Relaxed structures from a DFT study of Li on Mg's site in Mg3CdTe4 (P-43m)

They can include metastable forms and reference structures, such as a clean host or a free molecule. Learned potentials proposed many of the starting structures, and made any amorphous part.

A periodic cell (Cd6LiMg17Te24, charge -1), relaxed in r2SCAN+rVV10:
48
Lattice="6.4584 -6.4584 6.4584 6.4584 -6.4584 -6.4584 6.4584 12.9167 0" pbc="T T T"
Te 8.063 -4.783 -4.787
Te 11.269 -1.637 -4.833
Te 8.094 1.619 -4.832
Te 11.285 4.832 -4.838
Mg 9.664 -6.432 -3.273
Li 6.465 -3.217 -3.228
Mg 12.898 -3.229 -3.232
Mg 9.665 -0.024 -3.195
Mg 6.458 3.2 -3.226
Mg 12.918 3.245 -3.232
Mg 9.725 6.476 -3.194
Te 4.855 -4.783 -1.68
Te 8.081 -1.674 -1.671
Te 11.288 -11.285 -1.625
Te 8.1 -8.09 -1.642
Te 11.274 -4.822 -1.636
Te 14.552 -1.639 -1.639
Te 4.819 1.615 -1.637
Te 11.286 1.638 -1.635
Te 8.098 4.809 -1.64
Te 8.104 11.267 -1.638
Mg 9.719 -9.646 0.015
Cd 12.862 -6.493 0.022
Cd 6.429 -6.421 -0.05
Mg 3.265 -3.266 -0.025
Mg 9.661 -3.205 -0.02
Mg 16.146 -3.234 0.006
Cd 0.063 0.026 0.02
Cd 6.492 -0.049 -0.041
Cd 12.922 0.005 0.011
Mg 3.203 3.178 0.014
Mg 9.688 3.225 0.013
Cd 6.465 6.446 0.001
Te 8.089 -4.827 1.63
Te 4.822 -1.637 1.632
Te 11.29 -1.645 1.641
Te 8.079 1.631 1.635
Te 14.575 1.63 1.635
Te 11.295 4.823 1.631
Te 8.096 8.091 1.639
Te 11.31 -8.134 1.672
Mg 9.705 -6.49 3.185
Mg 6.459 -3.229 3.226
Mg 9.678 -0.01 3.225
Mg 12.932 3.223 3.225
Mg 9.702 6.46 3.231
Te 8.095 -1.636 4.832
Te 11.282 1.627 4.818

A periodic cell (Cd6LiMg17Te24, charge +1), relaxed in r2SCAN+rVV10 with forces of up to 0.19 eV/Å left:
48
Lattice="6.4584 -6.4584 6.4584 6.4584 -6.4584 -6.4584 6.4584 12.9167 0" pbc="T T T"
Te 11.23 4.801 -4.764
Te 8.128 1.563 -4.734
Te 8.26 -4.236 -4.249
Mg 9.856 -0.099 -3.353
Li 5.897 -3.181 -3.188
Mg 12.891 3.199 -3.201
Mg 9.645 6.511 -3.216
Mg 9.72 -6.382 -3.025
Te 8.303 -2.22 -2.221
Te 11.235 -11.173 -1.662
Te 8.102 4.784 -1.699
Te 11.549 -4.889 -1.617
Te 14.644 -1.62 -1.589
Te 11.266 1.563 -1.632
Te 4.722 1.657 -1.644
Te 14.47 4.865 -1.643
Te 11.172 8.069 -1.57
Mg 9.813 -3.403 -0.093
Mg 9.717 3.247 -0.057
Cd 6.592 6.537 -0.118
Cd 12.928 -0.036 0
Mg 16.063 3.308 0.012
Cd 12.826 6.471 0.002
Mg 9.645 9.681 0.012
Cd 12.99 -6.562 0.119
Mg 16.126 -3.304 0.052
Mg 3.336 3.379 0.081
Cd 6.08 0.356 0.361
Te 11.157 -8.021 1.611
Te 8.028 -4.747 1.558
Te 11.261 -1.701 1.57
Te 8.206 1.581 1.604
Te 14.526 1.636 1.608
Te 5.109 4.851 1.571
Te 4.709 -1.607 1.712
Te 11.253 4.811 1.655
Te 8.075 8.13 1.655
Mg 9.581 -6.398 3.142
Mg 12.901 -3.255 3.213
Mg 6.493 -3.169 3.226
Mg 9.747 -0.079 3.245
Mg 6.633 3.237 3.241
Mg 12.911 3.214 3.206
Mg 9.677 6.492 3.203
Te 8.088 -8.065 4.813
Te 11.278 1.636 4.812
Te 8.137 -1.659 4.859
Cd 12.483 6.136 6.111

A periodic cell (Cd6LiMg17Te24, net moment 1 μB), relaxed in r2SCAN+rVV10:
48
Lattice="6.4584 -6.4584 6.4584 6.4584 -6.4584 -6.4584 6.4584 12.9167 0" pbc="T T T"
Te 8.069 -4.786 -4.784
Te 11.278 -1.643 -4.832
Te 8.09 1.621 -4.829
Te 11.289 4.833 -4.83
Mg 9.675 -6.443 -3.266
Li 6.465 -3.221 -3.24
Mg 12.902 -3.236 -3.231
Mg 9.68 -0.022 -3.223
Mg 6.46 3.213 -3.231
Mg 12.917 3.232 -3.235
Mg 9.706 6.474 -3.22
Te 4.839 -4.785 -1.664
Te 8.089 -1.668 -1.657
Te 11.288 -11.286 -1.624
Te 8.099 -8.09 -1.642
Te 11.272 -4.831 -1.629
Te 1.645 -1.641 -1.632
Te 14.551 -1.647 -1.638
Te 4.824 1.622 -1.635
Te 11.282 1.629 -1.636
Te 8.101 4.816 -1.64
Mg 9.705 -9.667 0.008
Cd 12.884 -6.495 0.015
Cd 6.45 -6.427 -0.047
Mg 9.679 -3.217 -0.006
Mg 16.149 -3.234 -0.001
Cd 0.046 0.025 0.014
Cd 6.473 -0.043 -0.034
Cd 12.924 -0.001 0.005
Mg 3.216 3.192 0.011
Mg 9.69 3.224 -0.001
Cd 6.462 6.448 -0.001
Mg 9.703 9.666 -0.009
Te 8.086 -4.827 1.63
Te 4.828 -1.64 1.636
Te 11.289 -1.641 1.64
Te 8.086 1.627 1.631
Te 14.562 1.635 1.631
Te 11.292 4.832 1.624
Te 8.095 8.09 1.64
Te 11.293 -8.124 1.67
Mg 9.696 -6.476 3.203
Mg 6.461 -3.231 3.233
Mg 9.686 -0.008 3.229
Mg 12.93 3.23 3.224
Mg 9.693 6.459 3.232
Te 8.098 -1.639 4.835
Te 11.287 1.633 4.819

A periodic cell (Cd12LiMg35Te48, charge -1), relaxed in r2SCAN+rVV10:
96
Lattice="6.4584 12.9167 6.4584 6.4584 6.4584 -12.9167 -6.4584 12.9167 -6.4584" pbc="T T T"
Te 1.621 21.046 -17.704
Mg 3.233 12.918 -16.136
Mg 0.002 16.163 -16.144
Te 4.813 21.009 -14.555
Te 1.634 17.748 -14.545
Cd -0.045 19.42 -12.962
Mg 3.261 9.719 -12.889
Cd 0.01 12.924 -12.917
Cd 6.415 12.879 -12.878
Mg 3.224 16.146 -12.923
Cd 6.448 19.381 -12.924
Mg 3.199 22.634 -12.944
Cd 6.45 25.841 -12.915
Te 1.638 14.555 -11.276
Te -1.626 17.746 -11.284
Te 4.828 17.734 -11.28
Te 1.638 21.003 -11.29
Te 4.827 24.191 -11.282
Te 8.096 27.469 -11.277
Te 4.844 11.247 -11.248
Mg 3.263 6.482 -9.654
Mg 0.015 9.691 -9.686
Li 6.461 9.691 -9.689
Mg -3.227 12.916 -9.679
Mg 3.259 12.887 -9.721
Mg 9.66 12.888 -9.656
Mg -0.002 16.147 -9.692
Mg 6.459 16.126 -9.688
Mg 3.224 19.373 -9.697
Mg 9.694 19.374 -9.678
Mg 6.461 22.605 -9.686
Mg 3.233 25.834 -9.696
Te 4.84 8.135 -8.132
Te 8.077 11.246 -8.13
Te 1.642 11.287 -8.09
Te 4.821 14.543 -8.092
Te -1.635 14.558 -8.096
Te 1.635 17.741 -8.091
Te 8.09 17.734 -8.093
Te 4.821 21.006 -8.095
Te 11.28 21.007 -8.089
Te 1.634 24.198 -8.099
Te 8.094 24.194 -8.094
Te 4.823 27.471 -8.095
Mg 3.235 3.239 -6.455
Cd 0.012 6.466 -6.457
Mg -3.228 9.695 -6.455
Mg 3.256 9.657 -6.486
Cd -0.003 12.915 -6.465
Cd 6.505 12.879 -6.501
Mg 3.233 16.137 -6.465
Cd -0.011 19.37 -6.456
Cd 6.47 19.384 -6.452
Mg 3.232 22.607 -6.46
Cd -6.415 12.961 -6.415
Mg -3.261 16.114 -6.435
Mg 9.693 16.145 -6.45
Te 1.638 8.1 -4.817
Te -1.631 11.283 -4.821
Te 4.825 11.287 -4.836
Te 1.633 14.554 -4.821
Te 8.089 14.552 -4.822
Te -1.644 17.74 -4.827
Te 4.822 17.742 -4.827
Te 11.283 17.747 -4.827
Te 1.637 21.009 -4.826
Te 8.104 21.01 -4.821
Te 4.827 24.2 -4.825
Mg 6.458 9.686 -3.251
Mg -3.262 12.938 -3.261
Mg 0.002 3.231 -3.213
Mg 3.226 6.45 -3.231
Mg -0.002 9.687 -3.229
Mg 3.233 12.908 -3.24
Mg -0.015 16.144 -3.231
Mg 6.462 16.146 -3.231
Mg 3.23 19.374 -3.227
Mg 0.006 22.607 -3.225
Te 1.635 4.829 -1.628
Te -1.63 8.097 -1.634
Te 4.826 8.098 -1.643
Te 1.638 11.284 -1.632
Te 4.819 14.551 -1.638
Te 1.631 17.739 -1.634
Te 8.091 17.739 -1.637
Te -1.635 21.016 -1.643
Te 4.824 21.014 -1.637
Te 1.632 24.2 -1.632
Mg 3.225 9.678 0.003
Cd 6.463 12.921 0
Mg 3.231 16.149 0.003
Te 1.639 8.085 1.633
Te 4.826 11.281 1.631
Te 1.639 14.548 1.637
Te 8.096 14.555 1.637
Te 4.829 17.744 1.635

A periodic cell (Cd12LiMg35Te48, charge +1), relaxed in r2SCAN+rVV10:
96
Lattice="6.4584 12.9167 6.4584 6.4584 6.4584 -12.9167 -6.4584 12.9167 -6.4584" pbc="T T T"
Te 1.846 21.608 -17.13
Mg 3.25 12.903 -16.117
Mg 0.062 16.14 -16.113
Mg 3.329 19.443 -15.964
Te 1.853 23.61 -15.138
Te 4.803 14.572 -14.53
Te 1.641 17.778 -14.517
Mg 3.354 22.437 -12.993
Mg 3.152 9.754 -12.899
Cd 6.426 12.933 -12.898
Cd 0.003 12.951 -12.922
Mg -3.216 16.149 -12.912
Mg 3.221 16.154 -12.888
Cd -0.051 19.361 -12.884
Te 4.8 24.181 -11.372
Te 4.736 11.345 -11.339
Te 1.581 14.601 -11.265
Te 4.888 17.69 -11.263
Te 1.677 20.987 -11.325
Te -1.661 17.729 -11.237
Mg 0.008 9.707 -9.672
Li 5.906 9.705 -9.659
Mg 3.156 12.899 -9.741
Mg -3.213 12.95 -9.679
Mg 6.563 16.136 -9.684
Mg 3.286 19.367 -9.733
Mg 0.094 22.582 -9.69
Mg 6.441 22.605 -9.737
Mg 3.277 25.778 -9.68
Mg 3.17 6.475 -9.64
Mg -0.053 16.145 -9.632
Te 4.816 14.554 -8.18
Te 1.693 17.731 -8.155
Te 1.621 11.301 -8.061
Te 8.147 17.755 -8.079
Te 4.845 21.007 -8.119
Te 11.276 21.101 -8.085
Te 1.671 24.192 -8.076
Te 8.037 24.212 -8.131
Te 4.82 27.485 -8.118
Te 4.738 8.023 -8.024
Te -1.686 14.564 -7.998
Cd 12.561 19.074 -6.751
Cd 0.177 19.476 -6.553
Mg 3.156 9.62 -6.466
Mg 9.71 16.118 -6.482
Mg 3.25 16.165 -6.489
Cd 6.47 19.385 -6.468
Mg 3.309 22.631 -6.458
Cd 0.008 6.471 -6.435
Mg -3.204 9.675 -6.403
Cd 0.009 12.932 -6.417
Mg -3.109 16.309 -6.364
Cd 6.086 13.218 -6.148
Te -1.338 17.793 -4.875
Te 1.585 8.106 -4.754
Te 4.821 11.179 -4.818
Te -1.684 11.355 -4.781
Te 1.735 14.515 -4.838
Te 8.141 14.521 -4.824
Te 4.863 17.718 -4.843
Te 11.255 17.706 -4.753
Te 1.738 21.044 -4.813
Te 8.074 21.016 -4.817
Te 4.849 24.239 -4.801
Mg -3.073 19.297 -3.369
Mg 0.082 3.259 -3.214
Mg 3.217 6.465 -3.205
Mg -0.047 9.725 -3.198
Mg 3.251 12.858 -3.195
Mg 0.155 16.131 -3.219
Mg 6.476 16.133 -3.219
Mg 3.301 19.367 -3.227
Mg 0.035 22.556 -3.232
Te 4.879 8.095 -1.666
Te 1.66 4.841 -1.564
Te 1.705 11.2 -1.613
Te -1.357 14.478 -1.574
Te 4.852 14.515 -1.642
Te 1.731 17.749 -1.607
Te 8.067 17.716 -1.612
Te -1.629 20.954 -1.645
Te 4.84 21.03 -1.614
Te 1.669 24.19 -1.613
Mg 3.305 9.634 0.03
Cd 6.48 12.903 0.013
Mg 3.308 16.138 0.019
Cd 0.058 19.362 -0.006
Cd 0.167 12.809 0.102
Te 1.694 8.041 1.648
Te 8.108 14.55 1.637
Te 4.866 11.266 1.665
Te 1.707 14.569 1.669
Te 4.864 17.739 1.673
Te 1.654 20.996 1.654
Mg 3.276 12.928 3.236

A periodic cell (Cd6LiMg17Te24, charge +1), relaxed in r2SCAN+rVV10:
48
Lattice="6.4584 -6.4584 6.4584 6.4584 -6.4584 -6.4584 6.4584 12.9167 0" pbc="T T T"
Te 7.452 -4.214 -5.134
Te 11.24 -1.649 -4.794
Te 8.098 1.588 -4.798
Te 11.276 4.868 -4.801
Mg 12.889 -3.217 -3.195
Mg 9.706 0.005 -3.173
Mg 6.455 3.204 -3.231
Mg 12.922 3.255 -3.233
Mg 9.671 6.451 -3.172
Mg 10.01 -6.772 -2.826
Li 6.478 -3.251 -2.696
Te 14.541 -1.672 -1.591
Te 8.163 -1.597 -1.56
Te 11.314 1.663 -1.641
Te 8.067 4.791 -1.638
Te 11.214 8.058 -1.56
Te 11.323 -4.806 -1.5
Te 4.846 1.677 -1.515
Te 14.53 4.783 -1.518
Te 8.049 11.265 -1.503
Cd 13.143 -6.512 -0.132
Cd 19.144 0.052 -0.133
Mg 16.202 3.038 -0.099
Mg 3.176 3.43 -0.104
Cd 6.571 0.017 0.049
Cd 12.966 0.057 -0.015
Mg 9.69 3.226 -0.043
Cd 6.42 6.4 -0.012
Cd 12.799 6.438 0.049
Mg 16.147 -3.234 0.056
Mg 9.725 -3.125 0.086
Mg 9.652 9.59 0.083
Te 11.922 -8.693 1.337
Te 8.131 -4.874 1.574
Te 4.788 -1.588 1.58
Te 11.383 -1.584 1.65
Te 14.598 1.648 1.666
Te 8.09 1.734 1.653
Te 11.283 4.723 1.654
Te 8 8.047 1.65
Mg 6.462 -3.232 3.084
Mg 9.809 0.146 3.113
Mg 9.567 6.314 3.116
Mg 12.946 3.214 3.263
Mg 9.373 -6.15 3.628
Te 8.18 -1.58 4.526
Te 11.194 8.044 4.527
Te 11.298 1.664 4.868

A periodic cell (Cd6LiMg17Te24, charge +1), relaxed in HSE06:
48
Lattice="6.4584 -6.4584 6.4584 6.4584 -6.4584 -6.4584 6.4584 12.9167 0" pbc="T T T"
Te 11.228 4.803 -4.764
Te 8.129 1.562 -4.743
Te 8.284 -4.213 -4.223
Mg 9.854 -0.099 -3.357
Li 5.901 -3.182 -3.192
Mg 12.892 3.2 -3.199
Mg 9.642 6.51 -3.212
Mg 9.725 -6.38 -3.023
Te 8.321 -2.24 -2.241
Te 11.231 -11.172 -1.662
Te 8.099 4.782 -1.697
Te 11.542 -4.883 -1.617
Te 14.64 -1.624 -1.59
Te 11.267 1.56 -1.635
Te 4.722 1.662 -1.645
Te 14.472 4.869 -1.643
Te 11.172 8.076 -1.573
Mg 9.81 -3.403 -0.091
Mg 9.718 3.244 -0.058
Cd 6.587 6.53 -0.111
Mg 16.129 -3.302 0.049
Cd 12.927 -0.039 0
Mg 16.06 3.31 0.015
Cd 12.824 6.477 -0.001
Mg 9.642 9.684 0.012
Cd 12.985 -6.559 0.114
Mg 3.335 3.379 0.082
Cd 6.077 0.359 0.361
Te 11.16 -8.022 1.611
Te 8.027 -4.749 1.559
Te 11.262 -1.705 1.571
Te 8.204 1.58 1.605
Te 14.522 1.635 1.61
Te 5.101 4.845 1.576
Te 4.711 -1.606 1.713
Te 11.255 4.813 1.651
Te 8.075 8.129 1.655
Mg 9.584 -6.398 3.142
Mg 12.905 -3.258 3.21
Mg 6.492 -3.17 3.226
Mg 9.747 -0.081 3.246
Mg 6.63 3.233 3.24
Mg 12.908 3.216 3.205
Mg 9.676 6.489 3.203
Te 8.085 -8.063 4.811
Te 11.281 1.634 4.812
Te 8.136 -1.66 4.862
Cd 12.479 6.135 6.108

A periodic cell (Cd6LiMg17Te24, net moment 1 μB), relaxed in HSE06 with forces of up to 0.20 eV/Å left:
48
Lattice="6.4584 -6.4584 6.4584 6.4584 -6.4584 -6.4584 6.4584 12.9167 0" pbc="T T T"
Cd 6.498 -6.422 -6.425
Te 8.08 -4.802 -4.795
Te 11.292 -1.647 -4.829
Te 8.107 1.612 -4.824
Te 11.284 4.823 -4.839
Mg 9.687 -6.433 -3.252
Mg 9.681 6.466 -3.268
Li 6.522 -3.219 -3.244
Mg 9.687 -0.038 -3.215
Mg 6.473 3.219 -3.236
Mg 12.903 3.226 -3.238
Te 11.241 8.129 -1.661
Te 8.095 -8.082 -1.645
Te 11.287 -4.841 -1.601
Te 8.095 -1.667 -1.641
Te 14.553 -1.649 -1.645
Te 4.844 1.622 -1.634
Te 11.288 1.625 -1.638
Te 8.103 4.835 -1.645
Cd 12.924 -6.508 0.028
Cd 6.496 -6.419 -0.033
Mg 9.701 -3.186 0.007
Mg 16.149 -3.237 -0.001
Cd 6.477 -0.042 -0.027
Cd 12.913 -0.019 -0.014
Mg 3.227 3.191 0.02
Mg 9.683 3.218 -0.028
Mg 16.144 3.209 -0.009
Cd 6.455 6.45 -0.004
Mg 9.666 9.702 0.02
Te 8.102 -4.814 1.633
Te 4.837 -1.631 1.638
Te 8.103 1.627 1.622
Te 14.527 1.632 1.612
Te 11.275 4.853 1.588
Te 8.083 8.086 1.634
Te 11.253 -8.134 1.658
Te 11.301 -1.628 1.655
Mg 9.684 -6.474 3.249
Mg 6.453 -3.233 3.244
Mg 9.691 -0.002 3.236
Mg 6.45 3.206 3.232
Mg 12.92 3.243 3.213
Mg 9.681 6.461 3.23
Te 8.101 -1.65 4.833
Te 11.293 1.642 4.816
Te 14.529 4.825 4.828
Te 11.284 8.072 4.823

A periodic cell (Cd6LiMg17Te24, charge -1), relaxed in HSE06:
48
Lattice="6.4584 -6.4584 6.4584 6.4584 -6.4584 -6.4584 6.4584 12.9167 0" pbc="T T T"
Te 8.063 -4.783 -4.787
Te 11.269 -1.637 -4.833
Te 8.094 1.619 -4.832
Te 11.285 4.832 -4.838
Mg 9.664 -6.432 -3.273
Li 6.465 -3.217 -3.228
Mg 12.898 -3.229 -3.232
Mg 9.665 -0.024 -3.195
Mg 6.458 3.2 -3.226
Mg 12.918 3.245 -3.232
Mg 9.725 6.476 -3.194
Te 4.855 -4.783 -1.68
Te 8.081 -1.674 -1.671
Te 11.288 -11.285 -1.625
Te 8.1 -8.09 -1.642
Te 11.274 -4.822 -1.636
Te 14.552 -1.639 -1.639
Te 4.819 1.615 -1.637
Te 11.286 1.638 -1.635
Te 8.098 4.809 -1.64
Te 8.104 11.267 -1.638
Mg 9.719 -9.646 0.015
Cd 12.862 -6.493 0.022
Cd 6.429 -6.421 -0.05
Mg 3.265 -3.266 -0.025
Mg 9.661 -3.205 -0.02
Mg 16.146 -3.234 0.006
Cd 0.063 0.026 0.02
Cd 6.492 -0.049 -0.041
Cd 12.922 0.005 0.011
Mg 3.203 3.178 0.014
Mg 9.688 3.225 0.013
Cd 6.465 6.446 0.001
Te 8.089 -4.827 1.63
Te 4.822 -1.637 1.632
Te 11.29 -1.645 1.641
Te 8.079 1.631 1.635
Te 14.575 1.63 1.635
Te 11.295 4.823 1.631
Te 8.096 8.091 1.639
Te 11.31 -8.134 1.672
Mg 9.705 -6.49 3.185
Mg 6.459 -3.229 3.226
Mg 9.678 -0.01 3.225
Mg 12.932 3.223 3.225
Mg 9.702 6.46 3.231
Te 8.095 -1.636 4.832
Te 11.282 1.627 4.818

A periodic cell (Cd6LiMg17Te24, net moment 1 μB), relaxed in HSE06:
48
Lattice="6.4584 -6.4584 6.4584 6.4584 -6.4584 -6.4584 6.4584 12.9167 0" pbc="T T T"
Te 8.263 -5.034 -5.033
Te 11.294 -1.606 -4.808
Te 8.075 1.622 -4.804
Te 11.241 4.803 -4.806
Mg 9.68 0.008 -3.191
Mg 6.451 3.221 -3.213
Mg 12.929 3.226 -3.24
Mg 9.678 6.47 -3.189
Mg 9.765 -6.526 -3.149
Li 6.329 -3.098 -3.116
Te 4.861 -4.826 -1.689
Te 8.122 -1.695 -1.693
Te 11.288 -4.799 -1.624
Te 1.657 -1.634 -1.631
Te 14.545 -1.637 -1.631
Te 4.823 1.601 -1.628
Te 11.301 1.643 -1.626
Te 17.703 1.661 -1.642
Te 8.093 4.804 -1.62
Te 14.53 4.826 -1.624
Cd 6.527 -0.064 -0.062
Mg 3.293 3.327 -0.059
Mg 9.67 -9.657 0.035
Cd 12.868 -6.466 0.037
Mg 3.281 -3.277 -0.035
Mg 16.112 -3.251 0.009
Mg 9.674 -3.203 0.006
Cd 12.914 -0.004 0.014
Mg 9.705 3.229 0.016
Cd 6.471 6.462 -0.01
Cd 12.876 6.489 -0.011
Te 11.3 -8.13 1.64
Te 8.09 -4.825 1.631
Te 4.851 -1.647 1.61
Te 8.086 1.623 1.615
Te 14.545 1.63 1.65
Te 8.102 8.102 1.616
Te 11.284 -1.636 1.654
Te 11.289 4.831 1.653
Mg 9.707 -6.476 3.174
Mg 6.476 -3.234 3.23
Mg 9.689 0.017 3.223
Mg 6.466 3.223 3.215
Mg 12.916 3.229 3.24
Mg 9.67 6.457 3.223
Te 8.077 -1.6 4.822
Te 11.278 1.64 4.835
Cd 12.774 6.373 6.377

A periodic cell (Cd6LiMg17Te24, charge +1), relaxed in DD-RSH-CAM:
48
Lattice="6.4584 -6.4584 6.4584 6.4584 -6.4584 -6.4584 6.4584 12.9167 0" pbc="T T T"
Te 11.225 4.799 -4.76
Te 8.132 1.566 -4.741
Te 8.29 -4.209 -4.219
Mg 9.854 -0.096 -3.357
Li 5.9 -3.183 -3.192
Mg 12.892 3.202 -3.199
Mg 9.642 6.508 -3.213
Mg 9.725 -6.383 -3.023
Te 8.326 -2.244 -2.245
Te 11.226 -11.169 -1.666
Te 8.102 4.777 -1.7
Te 11.538 -4.879 -1.621
Te 14.644 -1.627 -1.593
Te 11.264 1.564 -1.639
Te 4.719 1.667 -1.647
Te 14.476 4.865 -1.646
Te 11.164 8.079 -1.575
Mg 9.81 -3.404 -0.088
Mg 9.718 3.243 -0.057
Cd 6.587 6.53 -0.11
Mg 16.13 -3.302 0.049
Cd 12.927 -0.039 0.001
Mg 16.061 3.309 0.015
Cd 12.824 6.478 -0.001
Mg 9.641 9.685 0.013
Cd 12.985 -6.56 0.113
Mg 3.334 3.381 0.079
Cd 6.083 0.353 0.354
Te 11.154 -8.025 1.614
Te 8.032 -4.746 1.565
Te 11.258 -1.709 1.576
Te 8.206 1.585 1.609
Te 14.526 1.639 1.614
Te 5.096 4.84 1.58
Te 4.709 -1.608 1.716
Te 11.251 4.809 1.654
Te 8.078 8.134 1.659
Mg 9.585 -6.398 3.144
Mg 12.905 -3.259 3.21
Mg 6.49 -3.17 3.227
Mg 9.747 -0.079 3.245
Mg 6.631 3.234 3.24
Mg 12.908 3.216 3.205
Mg 9.675 6.489 3.202
Te 8.088 -8.067 4.807
Te 11.277 1.638 4.808
Te 8.14 -1.663 4.856
Cd 12.483 6.14 6.113

A periodic cell (Cd6LiMg17Te24, net moment 1 μB), relaxed in DD-RSH-CAM with forces of up to 0.13 eV/Å left:
48
Lattice="6.4584 -6.4584 6.4584 6.4584 -6.4584 -6.4584 6.4584 12.9167 0" pbc="T T T"
Cd 6.484 -6.442 -6.41
Te 8.101 -4.82 -4.787
Te 11.293 -1.647 -4.802
Te 8.117 1.632 -4.797
Te 11.281 4.811 -4.817
Mg 9.704 -6.47 -3.278
Mg 12.918 -3.256 -3.21
Li 6.578 -3.234 -3.244
Mg 9.706 -0.015 -3.187
Mg 12.925 3.226 -3.231
Mg 9.668 6.438 -3.243
Te 4.775 -4.757 -1.734
Te 8.09 -1.646 -1.687
Te 8.119 -8.088 -1.643
Te 11.275 -4.874 -1.591
Te 14.562 -1.648 -1.64
Te 4.828 1.638 -1.629
Te 11.295 1.652 -1.634
Te 8.089 4.809 -1.641
Cd 6.469 -6.413 -0.071
Cd 12.992 -6.483 0.029
Mg 3.224 -3.209 -0.014
Mg 9.672 -3.191 -0.033
Mg 16.156 -3.237 0
Cd 6.506 -0.026 -0.04
Cd 12.904 -0.018 -0.014
Mg 3.235 3.192 0.048
Mg 9.683 3.222 -0.001
Mg 16.118 3.167 -0.003
Cd 6.459 6.449 0.005
Te 8.088 -4.803 1.607
Te 4.848 -1.649 1.615
Te 11.272 -1.643 1.635
Te 8.096 1.633 1.641
Te 14.522 1.619 1.639
Te 11.282 4.863 1.587
Te 8.108 8.099 1.629
Te 11.199 -8.112 1.677
Mg 6.451 -3.233 3.233
Mg 12.907 -3.236 3.226
Mg 9.685 -0.004 3.231
Mg 12.899 3.246 3.209
Mg 9.689 6.46 3.228
Mg 9.64 -6.422 3.274
Te 8.113 -1.672 4.835
Te 11.285 1.636 4.812
Te 14.524 4.825 4.82
Te 11.288 8.082 4.829

A periodic cell (Cd6LiMg17Te24, charge -1), relaxed in DD-RSH-CAM:
48
Lattice="6.4584 -6.4584 6.4584 6.4584 -6.4584 -6.4584 6.4584 12.9167 0" pbc="T T T"
Te 8.066 -4.778 -4.78
Te 11.262 -1.64 -4.828
Te 8.1 1.622 -4.828
Te 11.281 4.827 -4.832
Mg 9.664 -6.433 -3.274
Li 6.463 -3.218 -3.227
Mg 12.898 -3.229 -3.232
Mg 9.665 -0.024 -3.193
Mg 6.458 3.2 -3.227
Mg 12.92 3.246 -3.232
Mg 9.725 6.477 -3.195
Te 4.85 -4.781 -1.683
Te 8.084 -1.681 -1.676
Te 11.283 -11.283 -1.629
Te 8.105 -8.091 -1.645
Te 11.269 -4.819 -1.642
Te 1.651 -1.652 -1.641
Te 14.557 -1.642 -1.645
Te 4.814 1.618 -1.643
Te 11.284 1.645 -1.639
Te 8.103 4.805 -1.647
Mg 9.719 -9.646 0.016
Cd 12.862 -6.493 0.021
Cd 6.429 -6.421 -0.049
Mg 3.265 -3.266 -0.025
Mg 9.661 -3.206 -0.019
Mg 16.146 -3.233 0.006
Cd 0.063 0.026 0.02
Cd 6.493 -0.049 -0.043
Cd 12.922 0.004 0.01
Mg 3.203 3.177 0.014
Mg 9.688 3.225 0.013
Cd 6.465 6.445 0
Te 8.093 -4.822 1.636
Te 4.819 -1.642 1.635
Te 11.284 -1.648 1.646
Te 8.085 1.634 1.64
Te 14.578 1.635 1.638
Te 11.292 4.818 1.638
Te 8.098 8.096 1.642
Te 11.308 -8.138 1.675
Mg 9.705 -6.491 3.184
Mg 6.457 -3.23 3.227
Mg 9.678 -0.01 3.228
Mg 12.933 3.224 3.226
Mg 9.702 6.461 3.229
Te 8.098 -1.642 4.827
Te 11.279 1.634 4.814

A periodic cell (Cd6LiMg17Te24, net moment 1 μB), relaxed in DD-RSH-CAM:
48
Lattice="6.4584 -6.4584 6.4584 6.4584 -6.4584 -6.4584 6.4584 12.9167 0" pbc="T T T"
Te 8.266 -5.029 -5.026
Te 11.287 -1.609 -4.803
Te 8.081 1.625 -4.8
Te 11.238 4.798 -4.8
Mg 9.765 -6.527 -3.151
Mg 9.68 0.008 -3.189
Mg 6.45 3.221 -3.214
Mg 12.93 3.227 -3.239
Mg 9.678 6.471 -3.19
Li 6.327 -3.099 -3.115
Te 4.856 -4.824 -1.693
Te 8.125 -1.701 -1.697
Te 11.283 -4.797 -1.63
Te 1.662 -1.636 -1.634
Te 14.55 -1.64 -1.638
Te 4.818 1.604 -1.634
Te 11.298 1.65 -1.631
Te 17.698 1.663 -1.645
Te 8.098 4.801 -1.626
Te 14.535 4.824 -1.628
Cd 6.527 -0.064 -0.063
Mg 3.293 3.326 -0.059
Mg 9.67 -9.657 0.035
Cd 12.868 -6.466 0.036
Mg 3.281 -3.277 -0.035
Mg 16.112 -3.25 0.01
Mg 9.674 -3.204 0.006
Cd 12.914 -0.005 0.012
Mg 9.706 3.23 0.016
Cd 6.471 6.461 -0.011
Cd 12.876 6.489 -0.011
Te 11.298 -8.135 1.643
Te 8.093 -4.82 1.637
Te 4.848 -1.651 1.613
Te 8.093 1.626 1.62
Te 8.105 8.107 1.619
Te 11.277 -1.639 1.658
Te 14.548 1.634 1.653
Te 11.286 4.826 1.66
Mg 9.707 -6.476 3.173
Mg 6.474 -3.236 3.231
Mg 9.689 0.017 3.225
Mg 6.466 3.222 3.215
Mg 12.918 3.23 3.24
Mg 9.67 6.458 3.222
Te 8.08 -1.606 4.817
Te 11.275 1.646 4.831
Cd 12.774 6.373 6.377
